Calculated properties

Pd₇InBi₂Te₂ [#139], neutral In(Te), supercell size: 24 atoms by AM05 -> density of states within about 0.4 eV of the Fermi level 0.401 states/eV per atom
HfZr₃VN₅ [#107], (110) surface plane, 4.5 Å thin film by MACE-MPA-0 (machine-learned potential) (remark: not the ground state) -> surface energy 1.3 J/m²
TiS₂I₂ [#2], ultrathin sheet, 1 monolayer by r2SCAN+D3(BJ) -> calculated smallest direct gap 1.150 eV
Mg₂ZnSn₅O₈ [#25], Li(Mg) (site 2 of 2), on 1 of 4 sublattice sites by r2SCAN+rVV10 -> lattice constant a 5.414 Å, lattice constant b 5.414 Å, lattice constant c 8.787 Å, mean distance from the doped site to its 4 nearest neighbours 2.010 Å, change in volume per atom -2.043 %
Ba₄Bi₂S [#12] by r2SCAN meta-GGA -> hole mass (harmonic mean over directions) 0.315 m_e
Li2CuAs [Cmcm] by PET-MAD-S 1.6 (machine-learned potential) -> shear modulus (Hill average) 27.72 GPa, Young's modulus (Hill average) 68.02 GPa, highest zone-centre vibration of the computed cell 387.1 cm⁻¹, Poisson's ratio (Hill average) 0.227, longitudinal speed of sound in a polycrystal 4.416 km/s, transverse speed of sound in a polycrystal 2.625 km/s
Cd4HgS5 [Imm2], (100) surface, 8.3 Å film by MS2 -> electron affinity 4.3 eV
Yb₇Au₃ [#186], Y(Yb) (site 1 of 3), on 1 of 28 sublattice sites by r2SCAN meta-GGA (remark: doubtful: two programs disagree under PBEsol) -> substitution energy 0.1 eV
Pb₂CdO₂Cl₂ [#12], ultrathin sheet, 2L by r2SCAN+rVV10 -> cleavage energy 0.4 J/m²
Cd₃Zn₂SeTe₄ [#160], neutral V(Zn) (site 1 of 2), supercell size: 40 atoms by HSE06 hybrid DFT -> calculated widest gap near the Fermi level 1.226 eV, calculated gap between filled and empty levels 0.000 eV
Mo₃Al₂C [#213], Cr(Mo), on 1 of 12 sublattice sites by rev-vdW-DF2 (remark: doubtful: it includes the strain energy of another functional's geometry) -> substitution energy 0.1 eV
InAlSe₂ [#15] by r2SCAN+rVV10 -> volume 26 Å³ per atom
IrRhZnAl [#215] by r2SCAN meta-GGA -> bulk modulus 224 GPa
HfIrSn, (110) slab, roughly 9 Å in thickness, outermost Ir sites occupied by Ru by HISS+SOC -> calculated band gap 0.0 eV
Sc₂SiS [#166], (11-20) surface plane, 3.7 Å thin film by DFT (PBEsol) -> surface energy 1.3 J/m²
ramsdellite TiO₂ [#62], As(O) (site 1 of 2), on 1 of 16 sublattice sites by DFT-LDA (remark: doubtful: the moment doesn't fit the electron count, so bands are partly filled on this k-mesh) -> net spin moment of the cell 0.783 μB, largest spin moment on one atom 0.504 μB
In3GaTeSeS2 [Pm] by DFT (PBEsol) -> lattice constant a 4.585 Å, lattice constant b 4.057 Å, lattice constant c 10.76 Å, density 5.682 g/cm³, mean distance to the nearest neighbour 2.532 Å, β of the conventional cell 90.26 °
Ga4Al4Te3Se5 [P3m1], neutral Te vacancy (site 1 of 3), 48-atom cell, from the pure elements by rVV10 -> defect formation energy 1.8 eV
Mo₂S₂SeTe [#187], I(Se), on 1 of 6 sublattice sites by r2SCAN+D3(BJ) -> lattice constant a 3.297 Å, lattice constant c 26.24 Å, mean distance from the doped site to its 3 nearest neighbours 2.810 Å, change in volume per atom 1.689 %
Bi2Sb2S3 [R-3m], neutral S vacancy (6-fold site), 28-atom cell by r2SCAN+D3(BJ) -> mean outward shift of the defect site's first shell of neighbours -0.101 Å, largest shift of a host atom 0.160 Å
Ni₂Cu [#141], (001) surface plane, 5.2 Å thin film by r2SCAN meta-GGA -> work function 4.9 eV
Sc₃Ga [#194] by r2SCAN+SOC -> volume 21 Å³ per atom
NbB₃ [#15] by SCAN -> density of states within about 0.4 eV of the Fermi level 0.236 states/eV per atom
Pt2S3Se [C2/m], sheet, 2 layers by DFT-LDA -> hole mass (harmonic mean over directions) 0.953 m_e
YCo2Si2 [I4/mmm] by HSE06 hybrid DFT -> density of states within about 0.2 eV of the Fermi level 0.227 states/eV per atom
CaMg₂Cu₂ [#12] by DFT (PBEsol) -> lowest optical phonon at the zone centre (negative if imaginary) 119.6 cm⁻¹
CaLaCo₄As₄ [#123], (101) surface plane, 11.1 Å thin film by PET-OMat-S (machine-learned potential) -> surface energy 0.9 J/m²
Ni₂Si [#59], (010) surface plane, 7.5 Å thin film by HSE06 hybrid DFT -> work function 5.0 eV [experiment: Ni2Si (Pnma): work function 4.94 eV]
Cs₃PoSe [#174], Sb(Po) (site 2 of 2), on 1 of 6 sublattice sites by DFT-LDA (remark: doubtful: the run may have ended in a false, metastable or unconverged electronic or spin state) -> calculated widest gap near the Fermi level 0.613 eV, calculated gap between filled and empty levels 0.000 eV
MnAu₅Cu [#123], neutral Cᵢ, 28-atom supercell, referenced to the pure elements by MS-PBEl (remark: doubtful: it includes the strain energy of another functional's geometry) -> defect formation energy 3.6 eV
ZrNbFe₂AsP [#31] by DFT-LDA (remark: doubtful: it includes the strain energy of another functional's geometry) -> energy of mixing from ZrNbFe2P2 and ZrNbFe2As2 in the Pmn21 structure 7.070 meV/atom
HgIrCl₆ [#5], ultrathin sheet, 2L by vdW-DF-cx (remark: doubtful) -> work function 6.8 eV